Simulation summary

r²SCAN+rVV10 predicts that the reaction C6H15OSi* + H2O → C6H16OSi + OH* at a full inhibitor layer of butyl(dimethylamino)dimethylsilane (bound by SiMe2(nBu)(NMe2) + H* → SiC6H15* + C2H7N; 2.5 per nm²) on amorphous HfO₂ with 6.7×10¹⁴ OH/cm² (surface cell area 1.19 nm²) (remark: one patch of a glass that a learned potential made; other bonds change too) has a newly formed O-Hf bond length in the product of 2.01 Å. optB88-vdW//r²SCAN+rVV10 gives MoO2Cl2 adsorbed on a full inhibitor layer of (dimethylamino)trimethylsilane (bound by SiMe3(NMe2) → SiC5H14N* + ½ H2; 2.2 per nm²) on clean Ru(10-10) (surface cell area 0.92 nm²) (remark: not checked against measurements; its electronic state is in doubt; r2SCAN+rVV10's magnetism here may be an artefact) an energy of molecular adsorption, with negative values meaning bound of -3.46 eV. transition-state theory on rev-vdW-DF2//r²SCAN+rVV10 gives tricarbonyl(trimethylenemethane)ruthenium adsorbed on Si(100)-(2×1) with two Cl per dimer, one on each dimer atom (1.18 nm² supercell, gas pressure 10 Pa) (remark: not checked against measurements) a log10(equilibrium coverage) of the molecularly adsorbed species at 250 °C, as a fraction of sites and with reactions neglected of -10.6. transition-state theory on optB88-vdW//r²SCAN+rVV10 gives H2 adsorbed on hydroxylated monoclinic ZrO2(-111), with 4.5 bridging OH per nm², carrying the product of Mo(C6H6)2 → Mo(C6H6)* + C6H6 (1.33 nm² supercell, gas pressure 10 Pa) (remark: not checked against measurements; the precursor's own reaction is doubtful) a log10(equilibrium coverage) of the molecularly adsorbed species at 250 °C, as a fraction of sites and with reactions neglected of -7.6. transition-state theory on optB88-vdW//r²SCAN+rVV10 predicts that AlCl3 adsorbed on a full inhibitor layer of butanethiol (bound by BuSH → C4H9S* + ½ H2; 5.9 per nm²), less one molecule per cell, on clean Mo(110) (1.54 nm² supercell, gas pressure 10 Pa) (remark: not checked against measurements; it binds more strongly between the inhibitors; with estimated vibrations) has a log10(equilibrium coverage) of the molecularly adsorbed species at 250 °C, as a fraction of sites and with reactions neglected of -7.1. r²SCAN+rVV10 gives the reaction WOCl4 → WOCl3* + Cl* at a full inhibitor layer of aniline (bound by aniline → C6H6N* + ½ H2; 2.7 per nm²), less one molecule per cell, on clean W(110) (surface cell area 1.48 nm²) (remark: an unconfirmed saddle) a transition-state Bader charge of the reacting Cl atom of -0.63 e. transition-state theory on r²SCAN+rVV10 gives the reaction MoO2(acac)* + H2 → MoHO2* + Hacac on Cu2O(100) with 5.6 bridging OH per nm² (a model of copper's native oxide), carrying the product of O-H* + MoO2(acac)2 → O-MoO2(acac)* + Hacac (1.43 nm² cell, gas at 10 Pa) (remark: not checked against measurements; the precursor's own reaction is doubtful) a log10 of the site-normalised net rate (s⁻¹) at 150 °C, parallel reactions not considered of -10.8, a log10 of the site-normalised net rate (s⁻¹) at 250 °C, parallel reactions not considered of -8.0, a log10 of the site-normalised net rate (s⁻¹) at 350 °C, parallel reactions not considered of -6.2 and a log10 of the site-normalised net rate (s⁻¹) at 450 °C, parallel reactions not considered of -4.9. transition-state theory on optB88-vdW//r²SCAN+rVV10 predicts that the reaction O-[C3H9Si]* + Ni(dmap)2 → O-Ni(dmap)* + [C3H9Si]dmap (Ni(dmap)2 = bis(1-dimethylamino-2-propoxo)nickel) at a full inhibitor layer of (dimethylamino)trimethylsilane (bound by SiMe3(NMe2) + H* → SiC3H9* + C2H7N; 2.8 per nm²) on amorphous SiO₂ with 4.1×10¹⁴ OH/cm² (1.45 nm² supercell, gas pressure 10 Pa) (remark: not checked against measurements; a higher saddle may lie on the way; crowded by its periodic images; one patch of a glass that a learned potential made; the slab has a lower form; with estimated vibrations) has a log10 of the site-normalised net rate (s⁻¹) at 150 °C, parallel reactions not considered of -28.1, a log10 of the site-normalised net rate (s⁻¹) at 250 °C, parallel reactions not considered of -23.8 and a log10 of the site-normalised net rate (s⁻¹) at 350 °C, parallel reactions not considered of -20.8.